Crystal & Space group & Case & Theory & Remark & Density of states N(E) averaged over approximately E$_{F}$ ± 0.2 eV [states/eV per atom] \\
\hline
TiW$_{2}$NbSi$_{4}$ & #25 & +2.4% [100] uniaxial strain & DFT (PBEsol) & - & 0.510 \\
LuTl$_{3}$ & #221 & - & DFT (PBE) & doubtful & 0.503 \\